ScAlN₂(11-20) (space group No. 156), 5.0 Å thick layer
functional: DFT-LDA
remark: doubtful: it includes the strain energy of another functional's geometry
surface energy per unit area: 1.95 J/m^2

tetragonal tin monophosphide(110), 13.5 Å thick layer
functional: DFT-LDA
remark: doubtful: it includes the strain energy of another functional's geometry
surface energy per unit area: 0.66 J/m^2

Sr2Ca2AsPBr2 (space group I4/mmm)
functional: PET-OMAD-S+D3(BJ) (machine-learned potential)
E_f: -1.64 eV atom⁻¹

Pb₆SSe₅(010) (space group No. 12), 19.7 Å thick layer
functional: HSE06@PBE
theoretical minimum vertical band gap: 0.732 eV

Cu2O (space group Pn-3m), (111) surface, 4.9 Å film
functional: PBEsol+D3(BJ)
remark: doubtful: it includes the strain energy of another functional's geometry
surface energy per unit area: 1.33 J/m^2

W₂S₃Se (space group No. 8), 2D sheet, 1-layer
functional: rev-vdW-DF2
theoretical minimum vertical band gap: 1.791 eV

B20 NiSi (space group P213), neutral Ni vacancy, 32-atom cell
functional: GGA-PBE
density of states within about 0.4 eV of the Fermi energy: 0.404 states/eV per atom

Co2NiSi6 (space group I4/mmm)
functional: GGA-PBEsol
E_f: -0.57 eV atom⁻¹

cadmium germanium nitride (CdGeN₂), (11-20) surface slab, ≈8-Å-thick layer with the outermost Cd substituted by Zn, indices in the ordered crystal's lattice basis
functional: GGA-PBEsol
average nearest-neighbor distance: 1.892 Å
vertical distance between the top and bottom atoms: 7.026 Å
first-neighbor distance from a substitutional site to the film's host atoms: 1.942 Å

dicobalt carbide (Co₂C) (space group No. 58), (001) face, 4.2 Å thick layer
functional: RPBE
density of states within about 0.2 eV of the Fermi energy: 1.692 states/eV per atom

Ru₃Ga(0001) (space group No. 194), 6.5 Å thick layer
functional: MACE-MPA-0 (machine-learned potential)
surface energy per unit area: 2.02 J/m^2

Ge3SiO8 (space group Pmmm)
functional: r2SCAN meta-GGA
a-axis lattice constant: 2.827 Å
cell length b: 6.146 Å
cell length c: 6.183 Å